DFT results

[r2SCAN] amorphous phase of In-Ga-Zn-O with 2:1:3 cation stoichiometry, O atom (bonded to 1 In, 1 Ga and 2 Zn; 3.76 Å from the defect) at an O vacancy with two H 3.6 and 3.9 Å away (charge +2; as one H on metal and a hydroxyl; the missing O was bonded to 1 In and 3 Zn; the metals nearest to the vacant site are Zn at 1.7 Å, Zn at 2.2 Å, Zn at 2.2 Å, In at 2.5 Å and Zn at 3.0 Å) (remark: not checked against measurements; a learned potential made the glass; without the cell's charged background, about 0.2 eV higher per unit of positive charge; with the core hole its sign may differ): initial-state contribution to the O 1s binding energy shift from the average over O atoms in the defect-free film = 0.77 eV, O 1s binding energy shift without final-state effects, relative to the same atom in the absence of the defect = 0.45 eV